| formula | system | method | remark | infrared band strength per cell, summed over the two in-plane axes [km/mol] |
|---|---|---|---|---|
| hydroxylated monoclinic HfO2(-111), with 2.3 terminal OH and 2.3 bridging OH per nm² | band of the antisymmetric Hf-O stretch of O bonded to four Hf (one mode per cell) at the reacting site before the step (O)2HfCl2* + H2O → (O)2HfCl(OH)* + HCl (earlier: HfCl4 binds at O-H and loses Cl as HCl, then the grafted group loses Cl as HCl to another O-H), 1.3 nm² cell | GGA-PBEsol | not checked against measurements; less sure, as it couples to atoms that were held; rough, from few k-points | 340 |